## CaYRh2 in P4/mmm
DFT (r2SCAN) results
absorption of a small sphere in water (400 to 700 nm): 28 μm²/μm³
absorption of a small sphere in water (700 to 1350 nm): 5.9 μm²/μm³

## CsCmO3 in Pm-3m
DFT (r2SCAN) results
absorption of a small sphere in water (400 to 700 nm): 35 μm²/μm³
absorption of a small sphere in water (700 to 1350 nm): 12 μm²/μm³

## orthorhombic Cu<sub>3</sub>PdLa<sub>2</sub> in Pmm2
DFT (r2SCAN) results
absorption of a small sphere in water (400 to 700 nm): 21 μm²/μm³
absorption of a small sphere in water (700 to 1350 nm): 5.2 μm²/μm³

## tetragonal Ga<sub>4</sub>ZrY in I-4m2
DFT (r2SCAN) results
absorption of a small sphere in water (400 to 700 nm): 12 μm²/μm³
absorption of a small sphere in water (700 to 1350 nm): 6.1 μm²/μm³

## orthorhombic Al<sub>2</sub>ZnSr in Cmcm
DFT (r2SCAN) results
absorption of a small sphere in water (400 to 700 nm): 12 μm²/μm³
absorption of a small sphere in water (700 to 1350 nm): 5.7 μm²/μm³

## Ba2Pd6GaB in R-3m
DFT (r2SCAN) results
absorption of a small sphere in water (400 to 700 nm): 19 μm²/μm³
absorption of a small sphere in water (700 to 1350 nm): 7.2 μm²/μm³

## MgPt5Zn4 in P4/mmm
DFT (r2SCAN) results
absorption of a small sphere in water (400 to 700 nm): 20 μm²/μm³
absorption of a small sphere in water (700 to 1350 nm): 5.8 μm²/μm³

## hexagonal Ni<sub>3</sub>Ba in P6<sub>3</sub>/mmc
DFT (r2SCAN) results
absorption of a small sphere in water (400 to 700 nm): 20 μm²/μm³
absorption of a small sphere in water (700 to 1350 nm): 4.9 μm²/μm³

## hexagonal Cu<sub>6</sub>CaSb<sub>4</sub> in P-6
DFT (r2SCAN) results
absorption of a small sphere in water (400 to 700 nm): 15 μm²/μm³
absorption of a small sphere in water (700 to 1350 nm): 5.3 μm²/μm³

## rhombohedral BiAs in R3m
r2SCAN+rVV10 results
absorption of a small sphere in water (400 to 700 nm): 5.9 μm²/μm³
absorption of a small sphere in water (700 to 1350 nm): 1.9 μm²/μm³

## tetragonal In<sub>2</sub>LaGe in P4mm
DFT (r2SCAN) results
absorption of a small sphere in water (400 to 700 nm): 10 μm²/μm³
absorption of a small sphere in water (700 to 1350 nm): 4.1 μm²/μm³

## tetragonal NbRu<sub>2</sub>Ge in I4/mmm
DFT (r2SCAN) results
absorption of a small sphere in water (400 to 700 nm): 5.3 μm²/μm³
absorption of a small sphere in water (700 to 1350 nm): 3.0 μm²/μm³